First-principles data

Q: What does r²SCAN+rVV10 give for PbZrBa$_2$O$_6$ (No. 225) (remark: doubtful)?
A: The directionally averaged hole effective mass (harmonic mean) is 1.286 m₀.

Task: estimate the PBEsol result for Sc2GaAlO6 (R3).
Answer: directionally averaged hole effective mass (harmonic mean) 1.584 m₀

Q: What does PBE give for monoclinic HfO$_2$ (under biaxial strain of -4.5% in the (010) plane)?
A: The directionally averaged hole effective mass (harmonic mean) is 1.023 m₀ and the mean biaxial stress (tension positive) is -12.71 GPa.

Task: estimate the SCAN result for Ga$_4$Te$_2$SeS (No. 156).
Answer: directionally averaged hole effective mass (harmonic mean) 0.222 m₀

Q: What does PBE+D3(BJ) give for VOF$_3$ (No. 14) (under biaxial strain of +1.5% in the (010) plane)?
A: The directionally averaged hole effective mass (harmonic mean) is 6.438 m₀, the elastic strain energy is 0.089 meV atom⁻¹ and the mean biaxial stress (tension positive) is 0.549 GPa.

Task: estimate the LDA result for InAlO$_3$ (No. 161) (remark: doubtful).
Answer: directionally averaged hole effective mass (harmonic mean) 2.664 m₀

Task: estimate the LDA result for spinel In$_2$ZnO$_4$ (No. 227) ([111] axis strained uniaxially by +2%) (remark: doubtful).
Answer: directionally averaged hole effective mass (harmonic mean) 1.557 m₀

Q: What does LAK give for ZrHfCl$_8$ (No. 3) (remark: doubtful)?
A: The directionally averaged hole effective mass (harmonic mean) is 2.086 m₀.

Q: What does PW91 give for wurtzite CdTe (P63mc)?
A: The directionally averaged hole effective mass (harmonic mean) is 0.161 m₀.
In experiments on CdTe (F-43m), the hole mass is 0.72 m_e.

Task: estimate the r2SCAN result for InGaAlP3 (Cm).
Answer: directionally averaged hole effective mass (harmonic mean) 0.267 m₀

Q: What does PBE give for InScN$_2$ (No. 8)?
A: The directionally averaged hole effective mass (harmonic mean) is 0.671 m₀.

Q: What does LAK give for Zn$_2$MgS$_3$ (No. 44)?
A: The directionally averaged hole effective mass (harmonic mean) is 0.542 m₀.